DFT results

| Compound | Symmetry | Case | Theory | Remark | Computed band gap [eV] | experiment |
|---|---|---|---|---|---|---|
| AgAuMn | I4mm | (100) facet, t_film = 5.0 Å | HSEsol | - | 0.00 | - |
| RhSc3 | Pnma | (110) facet, t_film = 7.8 Å | HSE06 hybrid DFT | - | 0.00 | bulk RhSc3 (phase not stated): band gap = 0 eV (a metal, no gap) |
| Mg2Hg6SeSTe6 | Pm | - | r2SCAN meta-GGA | doubtful: the gap is so narrow that the bands may be crossed or inverted | 0.04 | - |
| WCr3 | Fm-3m | - | HSE06 hybrid DFT | - | 0.00 | - |
| Mg5STeSe3 | Cm | - | r2SCAN meta-GGA | - | 2.53 | - |
| Zn4RuLa2 | P4/nmm | (100) facet, t_film = 3.5 Å | optPBE-vdW | - | 0.00 | - |
| Ga4AlP2As3 | Cm | - | DFT (PBEsol) | - | 1.06 | - |
| AuBiO2 | P21/m | - | HSE06 hybrid DFT | - | 2.02 | - |
| AlGa2Ni3 | P4/mmm | (110) facet, t_film = 8.1 Å | HSE06 hybrid DFT | - | 0.00 | - |
| AuZr | P4/nmm | - | DFT (PBEsol) | - | 0.00 | - |
| Sn2Mg2GeO8 | C2 | - | HSE12s | - | 4.78 | - |
| Ba2Ag | - | (100) film, about 12 Å thick, with Cd for the outermost Ag | TM | - | 0.00 | - |
| GaInSb2 | I-42d | (110) facet, t_film = 8.9 Å | r2SCAN meta-GGA | - | 0.88 | bulk Ga0.5In0.5Sb (alloy, F-43m): band gap = 0.34 eV |
| V8N | P42/mnm | (100) surface, 17.2 Å film | r2SCAN meta-GGA | - | 0.00 | - |
| pseudobrookite-type TiGa2O5 | - | - | HSE06 hybrid DFT | - | 4.60 | - |
| PtSrPoO6 | P312 | (11-20) facet, t_film = 10.8 Å | r2SCAN meta-GGA | doubtful: the cell isn't fully relaxed | 0.30 | - |
| AuPdCa2 | P2_1/m | (010) facet, t_film = 4.5 Å | r2SCAN meta-GGA | - | 0.00 | - |
| HfTiMo2N4 | C2/m | - | HISS | - | 0.00 | - |
| In2AgAu6 | P4_2/mnm | (100) facet, t_film = 8.9 Å | HSE06 hybrid DFT | - | 0.00 | - |
| Al2Ag5 | I4/mmm | (110) facet, t_film = 10.8 Å | HSEsol | - | 0.00 | - |
| CuLiNaF6 | P312 | (11-20) facet, t_film = 7.5 Å | HSE03 | - | 0.49 | - |
| BiAuSrSe3 | P2_1/m | (010) facet, t_film = 12.2 Å | HSE06 hybrid DFT | - | 1.76 | - |
| FeAlO4 | I41md | - | PBEsol+DMFT | not the ground state | 0.93 | - |
| Ru2ScLaO6 | R3 | - | DFT-LDA | - | 0.00 | - |